Formula  Symmetry  System  Theory  Remark  Substitutional energy [eV]
Nb2O5  P-1  Ru substituting for Nb, 1 in 8  DFT (PBEsol)  doubtful: it relaxed to a cell whose proportions differ from the given one's by over 8%  7.2